Relaxed structures from a DFT study of As substituting for Si at the metastable form of the coincidence interface of Si-terminated NiSi2(111) with O-terminated α-quartz SiO2(0001)

They can include metastable forms and reference structures, such as a clean host or a free molecule. Learned potentials proposed many of the starting structures, and made any amorphous part.

A periodic cell (AsNi37O48Si93), relaxed in r2SCAN with the first 33 atoms held:
179
Lattice="9.52 3.2978 0 -7.616 6.5957 0 -0.1649 -0.3403 27.5244" pbc="T T T"
Si -4.725 6.438 22.574
Si 0.007 7.894 22.567
Si -1.216 3.281 22.749
Si 3.422 4.505 22.912
O 3.299 1.285 23.177
O 0.062 6.481 23.345
O -1.65 4.631 23.546
O 7.673 2.518 23.643
O -0.281 2.346 23.702
O 2.869 5.795 23.733
O -5.008 5.403 23.787
O 3.897 3.492 24.135
Si -0.904 5.771 24.498
Si 3.814 1.872 24.638
Si 0.181 2.374 25.287
Si 2.185 5.782 25.254
Si 0.182 8.958 25.283
Si -5.48 5.61 25.359
Si 5.989 5.664 25.499
Ni -1.783 7.681 25.869
Ni 2.107 1.283 26.104
Ni 4.049 4.513 26.11
Ni 0.314 4.602 26.08
Ni -1.708 1.211 26.214
Ni 2.094 7.889 26.163
Ni -3.618 4.494 26.277
Si 0.221 0.179 26.719
Si 5.904 3.304 26.705
Si 3.986 6.716 26.737
Si 2.149 3.438 26.804
Si -1.619 3.474 26.782
Si -3.626 6.698 26.785
Si 0.19 6.78 26.765
Si -1.547 8.128 0.689
Si 2.299 1.588 0.828
Si 4.201 4.813 0.814
Si 0.425 4.88 0.816
Si -1.513 1.577 0.894
Si -3.373 4.9 0.933
Si 2.285 8.176 0.866
Ni 6.108 3.717 1.607
Ni 4.212 7.033 1.601
Ni 0.363 7.08 1.645
Ni 0.393 0.487 1.664
Ni -1.467 3.775 1.682
Ni 2.309 3.771 1.692
Ni -3.419 7.093 1.68
Si 0.416 2.67 2.414
Si 4.205 2.67 2.409
Si 6.123 5.941 2.352
Si -5.323 5.958 2.364
Si -1.512 5.983 2.408
Si 2.281 5.98 2.362
Si 0.396 9.262 2.385
Si 6.108 3.745 3.925
Si 0.371 7.067 3.948
Si 4.194 7.054 3.926
Si 0.392 0.476 3.971
Si -1.496 3.77 3.973
Si 2.309 3.765 3.976
Si -3.413 7.079 3.969
Ni 6.105 5.948 4.681
Ni -5.32 5.956 4.706
Ni 2.276 5.976 4.705
Ni 0.394 9.257 4.734
Ni 0.411 2.673 4.761
Ni 4.216 2.67 4.76
Ni -1.524 5.969 4.758
Si -1.51 1.569 5.473
Si 2.313 1.557 5.509
Si -3.425 4.846 5.487
Si 0.387 4.879 5.512
Si 4.188 4.875 5.463
Si -1.508 8.165 5.533
Si 2.301 8.161 5.497
Si 6.089 5.945 7.018
Si 2.27 5.976 7.049
Si 0.41 2.672 7.081
Si 4.211 2.661 7.087
Si -5.308 5.963 7.057
Si -1.537 5.984 7.087
Si 0.398 9.248 7.07
Ni -1.511 1.567 7.769
Ni 2.322 1.559 7.824
Ni -3.435 4.828 7.806
Ni 0.368 4.896 7.834
Ni 4.166 4.873 7.756
Ni 2.315 8.16 7.812
Ni -1.509 8.168 7.871
Si 0.414 0.476 8.581
Si -1.526 3.759 8.559
Si 2.28 3.761 8.601
Si 6.086 3.788 8.563
Si -3.405 7.04 8.64
Si 4.189 7.036 8.634
Si 0.394 7.115 8.653
Si -1.465 1.559 10.1
Si 4.144 4.807 10.101
Si -3.448 4.808 10.187
Si 0.335 4.968 10.185
Si 2.327 8.204 10.202
Si 2.431 1.593 10.297
Si -1.581 8.259 10.393
Ni 0.448 0.496 10.829
Ni -1.524 3.751 10.814
Ni 2.147 3.888 10.849
Ni 6.148 3.916 10.791
Ni -3.363 6.912 10.898
Ni 4.176 7.042 10.913
Ni 0.413 7.208 10.921
Ni 4.152 2.695 11.373
Si 0.404 2.649 11.557
Si -5.314 5.979 11.634
Si 2.193 6.034 11.627
Si 7.994 2.819 11.678
Si -1.409 5.995 11.651
Si 6.078 5.982 11.657
Ni 4.032 4.963 12.454
As -1.399 3.056 13.149
Si 3.696 2.906 13.506
Si 8.039 3.961 13.754
Si -0.832 5.339 13.844
Si 3.926 6.355 14.048
O 2.277 2.944 14.377
O -0.153 0.122 14.542
O 4.631 1.944 14.482
O 2.928 7.57 14.469
O 0.609 5.045 14.564
O 6.816 4.164 14.838
O -1.719 6.187 14.876
O 5.216 6.466 15.035
Si 1.49 3.932 15.386
Si 2.19 8.701 15.39
Si -2.591 7.382 15.543
Si 6.177 5.353 15.756
O 0.829 8.085 15.998
O -3.886 6.646 16.151
O 0.5 3.054 16.334
O 2.598 4.761 16.26
O -2.147 2.944 16.363
O -6.355 5.865 16.571
O -1.697 8.014 16.734
O 5.227 4.599 16.814
Si -0.832 3.184 17.272
Si -4.935 6.166 17.27
Si -0.181 8.217 17.259
Si 3.731 4.609 17.433
O -0.815 4.676 17.874
O 7.545 3.062 17.973
O -4.463 4.812 18.039
O 3.509 3.207 18.17
O 2.468 0.761 18.327
O 0.237 7.064 18.306
O 3.629 5.876 18.416
O -0.907 2.109 18.463
Si -0.311 5.719 19.006
Si 7.942 4.101 19.15
Si 4.294 7.169 19.131
Si 3.008 2.029 19.154
O 3.092 8.022 19.763
O 0.91 5.088 19.868
O -1.608 6.104 19.875
O 1.743 2.576 19.984
O 6.626 4.454 20.036
O -0.448 0.186 20.093
O 4.268 1.576 20.055
O -4.182 3.399 20.267
Si 1.131 3.798 20.839
Si -2.444 7.081 20.845
Si 2.336 8.962 20.825
Si 5.9 5.434 21.116
O -0.345 3.497 21.404
O -3.444 6.078 21.645
O 1.324 8.01 21.647
O -6.083 6.458 21.701
O -1.384 7.942 21.726
O 4.648 4.747 21.888
O 2.16 4.013 22.051
O -2.579 2.571 22.26

A periodic cell (AsNi37O48Si93), relaxed in r2SCAN with the first 33 atoms held:
179
Lattice="9.52 3.2978 0 -7.616 6.5957 0 -0.1649 -0.3403 27.5244" pbc="T T T"
Si -4.725 6.438 22.574
Si 0.007 7.894 22.567
Si -1.216 3.281 22.749
Si 3.422 4.505 22.912
O 3.299 1.285 23.177
O 0.062 6.481 23.345
O -1.65 4.631 23.546
O 7.673 2.518 23.643
O -0.281 2.346 23.702
O 2.869 5.795 23.733
O -5.008 5.403 23.787
O 3.897 3.492 24.135
Si -0.904 5.771 24.498
Si 3.814 1.872 24.638
Si 0.181 2.374 25.287
Si 2.185 5.782 25.254
Si 0.182 8.958 25.283
Si -5.48 5.61 25.359
Si 5.989 5.664 25.499
Ni -1.783 7.681 25.869
Ni 2.107 1.283 26.104
Ni 4.049 4.513 26.11
Ni 0.314 4.602 26.08
Ni -1.708 1.211 26.214
Ni 2.094 7.889 26.163
Ni -3.618 4.494 26.277
Si 0.221 0.179 26.719
Si 5.904 3.304 26.705
Si 3.986 6.716 26.737
Si 2.149 3.438 26.804
Si -1.619 3.474 26.782
Si -3.626 6.698 26.785
Si 0.19 6.78 26.765
Si -1.543 8.129 0.689
Si 2.303 1.59 0.828
Si 4.206 4.813 0.814
Si 0.429 4.882 0.816
Si -1.506 1.578 0.894
Si -3.366 4.902 0.932
Si 2.29 8.176 0.866
Ni 6.115 3.719 1.609
Ni 4.22 7.033 1.601
Ni 0.369 7.081 1.646
Ni 0.399 0.486 1.665
Ni -1.462 3.775 1.682
Ni 2.315 3.773 1.695
Ni -3.414 7.094 1.679
Si 0.421 2.671 2.414
Si 4.212 2.671 2.409
Si 6.13 5.942 2.355
Si -5.316 5.958 2.365
Si -1.506 5.984 2.406
Si 2.288 5.982 2.363
Si 0.402 9.263 2.388
Si 6.119 3.747 3.926
Si 0.381 7.07 3.949
Si 4.207 7.054 3.927
Si 0.403 0.475 3.971
Si -1.486 3.772 3.972
Si 2.319 3.77 3.978
Si -3.404 7.081 3.968
Ni 6.117 5.949 4.689
Ni -5.308 5.953 4.708
Ni 2.289 5.984 4.709
Ni 0.404 9.258 4.739
Ni 0.419 2.672 4.759
Ni 4.226 2.673 4.758
Ni -1.516 5.972 4.756
Si -1.498 1.568 5.48
Si 2.323 1.557 5.504
Si -3.411 4.847 5.492
Si 0.399 4.882 5.501
Si 4.199 4.877 5.466
Si -1.499 8.167 5.535
Si 2.312 8.168 5.505
Si 6.108 5.947 7.029
Si 0.421 2.673 7.075
Si 4.229 2.664 7.085
Si -5.288 5.96 7.058
Si -1.52 5.985 7.085
Si 2.29 5.989 7.052
Si 0.414 9.252 7.077
Ni -1.496 1.564 7.78
Ni 2.337 1.556 7.811
Ni -3.411 4.83 7.814
Ni 0.387 4.903 7.811
Ni 4.18 4.875 7.759
Ni 2.332 8.174 7.826
Ni -1.496 8.17 7.874
Si 0.43 0.49 8.599
Si -1.495 3.756 8.571
Si 2.289 3.762 8.587
Si 6.099 3.788 8.581
Si -3.386 7.037 8.637
Si 4.209 7.042 8.633
Si 0.411 7.12 8.648
Si -1.467 1.554 10.121
Si 4.159 4.817 10.102
Si 2.472 1.574 10.241
Si -3.38 4.789 10.201
Si 0.358 5.007 10.157
Si 2.359 8.22 10.222
Si -1.555 8.261 10.41
Ni -1.442 3.732 10.826
Ni 2.173 3.908 10.818
Ni 6.138 3.921 10.809
Ni 0.47 0.505 10.851
Ni -3.322 6.9 10.894
Ni 4.219 7.041 10.906
Ni 0.442 7.226 10.913
Ni 4.148 2.687 11.375
Si -5.268 5.975 11.624
Si 2.218 6.045 11.62
Si 7.999 2.828 11.703
Si -1.361 5.989 11.691
Si 6.11 5.997 11.716
As 0.473 2.641 11.835
Ni 4.04 4.96 12.454
Si -1.523 3.07 13.135
Si 3.728 2.905 13.528
Si 8.04 4.039 13.77
Si -0.893 5.222 13.883
Si 3.923 6.357 14.053
O 2.324 2.941 14.415
O -0.159 0.133 14.539
O 4.667 1.915 14.462
O 0.607 5.01 14.538
O 2.927 7.578 14.455
O 6.798 4.137 14.864
O -1.727 6.145 14.907
O 5.198 6.446 15.058
Si 1.488 3.928 15.39
Si 2.182 8.71 15.379
Si -2.58 7.36 15.544
Si 6.163 5.329 15.776
O 0.83 8.084 15.995
O -3.899 6.664 16.153
O 0.496 3.043 16.334
O 2.578 4.775 16.274
O -2.159 2.925 16.379
O -6.359 5.863 16.563
O -1.696 8.004 16.737
O 5.209 4.584 16.834
Si -0.835 3.172 17.273
Si -4.943 6.166 17.267
Si -0.179 8.209 17.256
Si 3.711 4.609 17.445
O -0.82 4.664 17.875
O 7.545 3.051 17.98
O -4.469 4.81 18.034
O 3.478 3.207 18.178
O 2.455 0.751 18.335
O 0.242 7.052 18.3
O 3.62 5.875 18.431
O -0.901 2.098 18.467
Si -0.309 5.71 19.001
Si 4.291 7.172 19.132
Si 2.999 2.019 19.158
Si 7.94 4.095 19.152
O 3.092 8.028 19.765
O 0.915 5.075 19.86
O -1.599 6.099 19.88
O 4.271 1.569 20.047
O 1.741 2.556 20.005
O 6.622 4.456 20.034
O -0.458 0.185 20.107
O -4.183 3.405 20.269
Si 1.132 3.792 20.841
Si -2.441 7.078 20.842
Si 2.335 8.962 20.829
Si 5.899 5.437 21.114
O -0.346 3.5 21.406
O -3.443 6.079 21.645
O -6.085 6.459 21.706
O -1.384 7.942 21.726
O 1.328 8.005 21.653
O 4.648 4.75 21.89
O 2.159 4.015 22.054
O -2.579 2.572 22.261

A periodic cell (AsNi37O48Si93), relaxed in r2SCAN with the first 33 atoms held:
179
Lattice="9.52 3.2978 0 -7.616 6.5957 0 -0.1649 -0.3403 27.5244" pbc="T T T"
Si -4.725 6.438 22.574
Si 0.007 7.894 22.567
Si -1.216 3.281 22.749
Si 3.422 4.505 22.912
O 3.299 1.285 23.177
O 0.062 6.481 23.345
O -1.65 4.631 23.546
O 7.673 2.518 23.643
O -0.281 2.346 23.702
O 2.869 5.795 23.733
O -5.008 5.403 23.787
O 3.897 3.492 24.135
Si -0.904 5.771 24.498
Si 3.814 1.872 24.638
Si 0.181 2.374 25.287
Si 2.185 5.782 25.254
Si 0.182 8.958 25.283
Si -5.48 5.61 25.359
Si 5.989 5.664 25.499
Ni -1.783 7.681 25.869
Ni 2.107 1.283 26.104
Ni 4.049 4.513 26.11
Ni 0.314 4.602 26.08
Ni -1.708 1.211 26.214
Ni 2.094 7.889 26.163
Ni -3.618 4.494 26.277
Si 0.221 0.179 26.719
Si 5.904 3.304 26.705
Si 3.986 6.716 26.737
Si 2.149 3.438 26.804
Si -1.619 3.474 26.782
Si -3.626 6.698 26.785
Si 0.19 6.78 26.765
Si -1.544 8.124 0.689
Si 2.3 1.583 0.827
Si 4.202 4.809 0.814
Si 0.426 4.875 0.816
Si -1.514 1.571 0.893
Si -3.37 4.895 0.932
Si 2.288 8.172 0.865
Ni 6.107 3.71 1.609
Ni 4.215 7.028 1.599
Ni 0.368 7.073 1.645
Ni 0.394 0.482 1.66
Ni -1.465 3.767 1.68
Ni 2.311 3.764 1.691
Ni -3.416 7.088 1.679
Si 0.418 2.664 2.415
Si 4.204 2.663 2.412
Si 6.125 5.934 2.351
Si -5.321 5.953 2.359
Si -1.51 5.976 2.403
Si 2.286 5.972 2.36
Si 0.397 9.256 2.38
Si 6.107 3.735 3.926
Si 4.201 7.046 3.923
Si 0.379 7.055 3.947
Si 0.395 0.47 3.965
Si -1.493 3.759 3.971
Si 2.311 3.755 3.975
Si -3.409 7.071 3.967
Ni 6.108 5.937 4.68
Ni -5.317 5.95 4.697
Ni -1.52 5.956 4.749
Ni 2.288 5.963 4.702
Ni 0.397 9.246 4.724
Ni 0.414 2.664 4.764
Ni 4.212 2.66 4.767
Si 2.311 1.544 5.519
Si -1.505 1.555 5.468
Si -3.423 4.837 5.48
Si 0.393 4.872 5.508
Si 4.195 4.865 5.471
Si -1.506 8.153 5.521
Si 2.306 8.151 5.484
Si 6.102 5.931 7.019
Si -5.304 5.953 7.048
Si 2.291 5.955 7.044
Si 4.204 2.646 7.095
Si 0.414 2.663 7.085
Si -1.532 5.97 7.076
Si 0.407 9.233 7.057
Ni -1.501 1.548 7.761
Ni 2.312 1.541 7.844
Ni -3.432 4.819 7.796
Ni 0.38 4.897 7.828
Ni 4.187 4.856 7.772
Ni 2.328 8.14 7.787
Ni -1.508 8.155 7.847
Si -1.516 3.747 8.545
Si 0.408 0.448 8.599
Si 2.29 3.75 8.597
Si 6.107 3.767 8.58
Si -3.404 7.024 8.634
Si 4.202 7.019 8.634
Si 0.4 7.114 8.648
Si -1.466 1.561 10.095
Si 4.171 4.766 10.12
Si -3.434 4.783 10.183
Si 0.339 4.949 10.182
Si 2.366 8.154 10.151
Si 2.403 1.571 10.33
Si -1.614 8.208 10.316
Ni -1.51 3.736 10.794
Ni 2.156 3.861 10.831
Ni 6.168 3.878 10.817
Ni 0.43 0.454 10.854
Ni -3.38 6.888 10.887
Ni 4.205 7.003 10.917
Ni 0.42 7.18 10.909
Ni 4.155 2.662 11.385
Si 0.397 2.646 11.579
Si -5.303 5.938 11.633
Si 2.207 5.996 11.609
Si -1.41 5.976 11.67
Si 6.124 5.97 11.724
As 7.98 2.81 11.891
Ni 4.047 4.946 12.462
Si -1.406 3.084 13.085
Si 3.708 2.906 13.529
Si 8.115 4.142 13.87
Si -0.884 5.241 13.874
Si 3.925 6.372 14.039
O 2.289 2.953 14.393
O 2.92 7.589 14.449
O 4.643 1.936 14.49
O -0.101 0.175 14.595
O 0.611 5.056 14.55
O 6.854 4.207 14.922
O -1.734 6.164 14.887
O 5.202 6.487 15.041
Si 1.479 3.948 15.383
Si 2.202 8.713 15.399
Si -2.582 7.368 15.55
Si 6.165 5.4 15.796
O 0.83 8.108 15.991
O -3.89 6.658 16.168
O 0.479 3.063 16.321
O 2.579 4.775 16.273
O -2.181 3.015 16.412
O -6.341 5.828 16.596
O -1.689 8.005 16.741
O 5.208 4.633 16.835
Si -0.834 3.21 17.284
Si -4.926 6.163 17.289
Si -0.174 8.229 17.258
Si 3.71 4.625 17.445
O -0.782 4.695 17.893
O 7.544 3.075 17.973
O -4.447 4.814 18.062
O 3.5 3.214 18.17
O 2.463 0.761 18.341
O 0.26 7.086 18.312
O 3.609 5.887 18.436
O -0.903 2.119 18.462
Si -0.294 5.747 19.019
Si 7.942 4.113 19.148
Si 4.29 7.176 19.143
Si 3.001 2.038 19.157
O 3.093 8.04 19.766
O 0.918 5.117 19.897
O -1.602 6.131 19.872
O 1.734 2.592 19.98
O 6.625 4.465 20.034
O -0.453 0.199 20.099
O 4.26 1.591 20.064
O -4.192 3.404 20.285
Si 1.129 3.809 20.845
Si -2.448 7.094 20.846
Si 2.332 8.974 20.828
Si 5.898 5.436 21.12
O -0.349 3.502 21.404
O -3.446 6.082 21.64
O 1.321 8.015 21.646
O -6.088 6.466 21.709
O -1.389 7.948 21.736
O 4.649 4.743 21.89
O 2.158 4.007 22.061
O -2.579 2.569 22.266

A periodic cell (AsNi37O48Si93), relaxed in r2SCAN with the first 33 atoms held:
179
Lattice="9.52 3.2978 0 -7.616 6.5957 0 -0.1649 -0.3403 27.5244" pbc="T T T"
Si -4.725 6.438 22.574
Si 0.007 7.894 22.567
Si -1.216 3.281 22.749
Si 3.422 4.505 22.912
O 3.299 1.285 23.177
O 0.062 6.481 23.345
O -1.65 4.631 23.546
O 7.673 2.518 23.643
O -0.281 2.346 23.702
O 2.869 5.795 23.733
O -5.008 5.403 23.787
O 3.897 3.492 24.135
Si -0.904 5.771 24.498
Si 3.814 1.872 24.638
Si 0.181 2.374 25.287
Si 2.185 5.782 25.254
Si 0.182 8.958 25.283
Si -5.48 5.61 25.359
Si 5.989 5.664 25.499
Ni -1.783 7.681 25.869
Ni 2.107 1.283 26.104
Ni 4.049 4.513 26.11
Ni 0.314 4.602 26.08
Ni -1.708 1.211 26.214
Ni 2.094 7.889 26.163
Ni -3.618 4.494 26.277
Si 0.221 0.179 26.719
Si 5.904 3.304 26.705
Si 3.986 6.716 26.737
Si 2.149 3.438 26.804
Si -1.619 3.474 26.782
Si -3.626 6.698 26.785
Si 0.19 6.78 26.765
Si -1.551 8.134 0.688
Si 2.294 1.597 0.827
Si 4.197 4.821 0.814
Si 0.421 4.89 0.815
Si -1.518 1.587 0.893
Si -3.376 4.91 0.933
Si 2.282 8.186 0.865
Ni 6.103 3.724 1.605
Ni 4.208 7.043 1.599
Ni 0.36 7.091 1.643
Ni 0.387 0.498 1.659
Ni -1.469 3.784 1.681
Ni 2.304 3.781 1.691
Ni -3.426 7.102 1.68
Si 6.119 5.949 2.345
Si 0.412 2.68 2.414
Si 4.199 2.68 2.407
Si -5.332 5.969 2.362
Si -1.517 5.994 2.401
Si 2.277 5.99 2.36
Si 0.392 9.274 2.383
Si 6.099 3.759 3.921
Si 0.366 7.086 3.946
Si 4.188 7.071 3.923
Si 0.383 0.495 3.966
Si -1.501 3.785 3.971
Si 2.3 3.783 3.974
Si -3.425 7.096 3.968
Ni -5.336 5.974 4.703
Ni -1.532 5.987 4.747
Ni 2.271 5.997 4.701
Ni 6.1 5.961 4.67
Ni 0.387 9.278 4.732
Ni 0.405 2.688 4.763
Ni 4.204 2.689 4.756
Si -1.517 1.589 5.478
Si 2.306 1.574 5.514
Si -3.437 4.863 5.466
Si 0.38 4.899 5.5
Si 4.182 4.895 5.459
Si -1.517 8.186 5.521
Si 2.289 8.18 5.501
Si 2.262 6 7.045
Si 6.082 5.967 7.007
Si 0.401 2.693 7.085
Si 4.198 2.689 7.083
Si -5.331 5.988 7.054
Si -1.549 6.008 7.07
Si 0.391 9.28 7.068
Ni -1.522 1.597 7.78
Ni 2.317 1.581 7.837
Ni -3.454 4.851 7.767
Ni 0.358 4.92 7.811
Ni 4.162 4.901 7.753
Ni -1.518 8.197 7.847
Ni 2.294 8.179 7.823
Si 0.4 0.501 8.579
Si -1.542 3.798 8.559
Si 2.274 3.79 8.597
Si 6.077 3.817 8.568
Si -3.407 7.055 8.631
Si 4.174 7.062 8.629
Si 0.371 7.131 8.652
Si -1.471 1.615 10.12
Si -3.487 4.818 10.132
Si 4.13 4.849 10.102
Si 0.339 4.993 10.158
Si 2.305 8.24 10.218
Si 2.422 1.628 10.321
Si -1.584 8.347 10.312
Ni 0.444 0.535 10.817
Ni -1.533 3.815 10.815
Ni 2.142 3.922 10.842
Ni 6.132 3.984 10.797
Ni -3.363 6.937 10.88
Ni 4.161 7.069 10.91
Ni 0.399 7.245 10.919
Ni 4.155 2.724 11.362
Si 0.392 2.697 11.586
Si -5.326 6.006 11.621
Si 2.193 6.061 11.627
Si 7.979 2.862 11.682
Si 6.087 6.047 11.734
As -1.377 6.026 11.839
Ni 4.032 4.979 12.459
Si -1.42 3.035 13.082
Si 3.727 2.886 13.508
Si 8.061 4.029 13.754
Si -0.887 5.116 13.996
Si 3.936 6.346 14.08
O 4.663 1.884 14.445
O 2.318 2.919 14.395
O -0.143 0.121 14.529
O 2.947 7.572 14.486
O 0.611 4.994 14.646
O 6.822 4.143 14.852
O -1.753 6.097 14.93
O 5.222 6.442 15.073
Si 1.532 3.888 15.425
Si 2.186 8.708 15.387
Si -2.593 7.341 15.543
Si 6.206 5.335 15.774
O 0.825 8.083 15.987
O -3.919 6.665 16.155
O -2.097 2.93 16.347
O 2.652 4.735 16.266
O 0.562 3.005 16.394
O -6.378 5.87 16.588
O -1.699 7.99 16.725
O 5.276 4.598 16.863
Si -0.184 8.203 17.248
Si -0.8 3.155 17.289
Si -4.954 6.166 17.278
Si 3.77 4.593 17.454
O -0.792 4.651 17.883
O 7.536 3.042 17.977
O -4.471 4.806 18.033
O 3.534 3.188 18.179
O 2.46 0.75 18.35
O 0.242 7.049 18.293
O 3.639 5.858 18.436
O -0.919 2.089 18.481
Si -0.307 5.713 19.006
Si 4.305 7.16 19.134
Si 3.008 2.023 19.163
Si 7.935 4.075 19.156
O 3.106 8.004 19.781
O 0.912 5.101 19.885
O -1.612 6.103 19.864
O 1.741 2.587 19.978
O -0.447 0.163 20.09
O 4.26 1.57 20.074
O 6.625 4.426 20.052
O -4.155 3.393 20.258
Si 1.131 3.803 20.843
Si -2.443 7.073 20.846
Si 2.342 8.95 20.83
Si 5.905 5.426 21.117
O -0.346 3.497 21.404
O -3.44 6.07 21.652
O -6.082 6.461 21.7
O -1.38 7.936 21.722
O 1.331 8.004 21.658
O 4.645 4.753 21.887
O 2.159 4.006 22.058
O -2.576 2.564 22.265

A periodic cell (AsNi37O48Si93), relaxed in r2SCAN with the first 33 atoms held:
179
Lattice="9.52 3.2978 0 -7.616 6.5957 0 -0.1649 -0.3403 27.5244" pbc="T T T"
Si -4.725 6.438 22.574
Si 0.007 7.894 22.567
Si -1.216 3.281 22.749
Si 3.422 4.505 22.912
O 3.299 1.285 23.177
O 0.062 6.481 23.345
O -1.65 4.631 23.546
O 7.673 2.518 23.643
O -0.281 2.346 23.702
O 2.869 5.795 23.733
O -5.008 5.403 23.787
O 3.897 3.492 24.135
Si -0.904 5.771 24.498
Si 3.814 1.872 24.638
Si 0.181 2.374 25.287
Si 2.185 5.782 25.254
Si 0.182 8.958 25.283
Si -5.48 5.61 25.359
Si 5.989 5.664 25.499
Ni -1.783 7.681 25.869
Ni 2.107 1.283 26.104
Ni 4.049 4.513 26.11
Ni 0.314 4.602 26.08
Ni -1.708 1.211 26.214
Ni 2.094 7.889 26.163
Ni -3.618 4.494 26.277
Si 0.221 0.179 26.719
Si 5.904 3.304 26.705
Si 3.986 6.716 26.737
Si 2.149 3.438 26.804
Si -1.619 3.474 26.782
Si -3.626 6.698 26.785
Si 0.19 6.78 26.765
Si -1.554 8.131 0.688
Si 2.291 1.59 0.828
Si 4.194 4.817 0.814
Si 0.417 4.884 0.814
Si -1.521 1.58 0.894
Si -3.38 4.903 0.932
Si 2.277 8.179 0.865
Ni 6.098 3.72 1.609
Ni 4.204 7.038 1.6
Ni 0.352 7.083 1.641
Ni 0.383 0.488 1.663
Ni -1.475 3.778 1.682
Ni 2.301 3.773 1.688
Ni -3.427 7.095 1.682
Si 6.114 5.945 2.35
Si 0.408 2.673 2.411
Si 4.195 2.673 2.409
Si -5.333 5.962 2.365
Si -1.521 5.985 2.41
Si 2.271 5.983 2.357
Si 0.385 9.264 2.384
Si 6.093 3.75 3.926
Si 0.355 7.072 3.943
Si 4.182 7.062 3.923
Si 0.376 0.482 3.969
Si -1.51 3.776 3.972
Si 2.295 3.77 3.971
Si -3.427 7.084 3.971
Ni -5.337 5.965 4.709
Ni 2.262 5.984 4.692
Ni 6.092 5.955 4.679
Ni 0.377 9.26 4.732
Ni 0.398 2.678 4.757
Ni 4.199 2.676 4.761
Ni -1.54 5.973 4.763
Si -1.524 1.574 5.468
Si 2.296 1.566 5.515
Si -3.445 4.851 5.49
Si 0.375 4.885 5.502
Si 4.171 4.884 5.456
Si -1.527 8.171 5.534
Si 2.284 8.166 5.491
Si 2.256 5.982 7.031
Si 6.07 5.952 7.019
Si 0.388 2.679 7.078
Si 4.189 2.668 7.091
Si -5.332 5.977 7.062
Si -1.565 5.99 7.092
Si 0.375 9.252 7.069
Ni 4.146 4.883 7.742
Ni -1.529 1.569 7.76
Ni 2.297 1.574 7.834
Ni -3.468 4.834 7.807
Ni 0.355 4.903 7.816
Ni 2.296 8.161 7.803
Ni -1.533 8.175 7.872
Si -1.552 3.764 8.547
Si 0.389 0.481 8.574
Si 2.262 3.778 8.605
Si 6.061 3.801 8.568
Si 4.16 7.038 8.649
Si 0.375 7.114 8.623
Si -3.433 7.047 8.65
Si -1.506 1.568 10.103
Si 4.119 4.822 10.096
Si -3.503 4.807 10.2
Si 0.274 4.986 10.159
Si 2.28 8.216 10.182
Si 2.375 1.627 10.322
Si -1.642 8.273 10.41
Ni 0.412 0.508 10.812
Ni -1.566 3.759 10.791
Ni 2.104 3.93 10.849
Ni 6.097 3.94 10.79
Ni -3.421 6.92 10.902
Ni 4.113 7.028 10.933
Ni 0.331 7.251 10.869
Ni 4.109 2.709 11.376
Si 0.356 2.674 11.579
Si -5.364 5.98 11.629
Si 7.938 2.858 11.686
Si -1.451 5.995 11.687
Si 6.09 6.011 11.734
As 2.077 6.049 11.875
Ni 4.113 4.949 12.48
Si -1.431 3.058 13.089
Si 3.709 2.898 13.524
Si 8.077 4.032 13.754
Si -0.903 5.207 13.889
Si 3.999 6.355 14.092
O 2.287 2.956 14.378
O -0.12 0.109 14.507
O 4.64 1.92 14.475
O 2.993 7.57 14.499
O 0.577 5.024 14.604
O 6.856 4.142 14.869
O -1.767 6.134 14.888
O 5.271 6.457 15.089
Si 1.496 3.932 15.401
Si 2.211 8.708 15.383
Si -2.588 7.359 15.545
Si 6.223 5.324 15.793
O 0.85 8.084 15.984
O -3.902 6.678 16.18
O 2.625 4.765 16.251
O -2.103 2.918 16.396
O 0.548 3.036 16.378
O -6.366 5.887 16.586
O -1.677 8 16.719
O 5.252 4.578 16.838
Si -0.163 8.215 17.242
Si -0.792 3.17 17.303
Si -4.945 6.171 17.289
Si 3.747 4.595 17.433
O -0.788 4.666 17.895
O 7.557 3.061 17.962
O -4.471 4.803 18.035
O 3.504 3.187 18.152
O 0.255 7.066 18.297
O 2.459 0.741 18.373
O 3.641 5.853 18.428
O -0.883 2.1 18.499
Si -0.302 5.733 19.01
Si 4.304 7.153 19.131
Si 3.003 2.031 19.161
Si 7.952 4.085 19.153
O 3.105 7.995 19.782
O 0.912 5.117 19.895
O -1.61 6.127 19.861
O 1.74 2.599 19.98
O 6.636 4.432 20.045
O -0.445 0.157 20.092
O 4.264 1.595 20.072
O -4.158 3.388 20.258
Si 1.129 3.813 20.845
Si -2.446 7.091 20.843
Si 2.344 8.944 20.83
Si 5.908 5.423 21.115
O -0.348 3.503 21.405
O -3.442 6.082 21.644
O -6.083 6.455 21.703
O -1.383 7.945 21.729
O 1.331 7.999 21.659
O 4.648 4.749 21.888
O 2.156 4.009 22.062
O -2.576 2.563 22.266
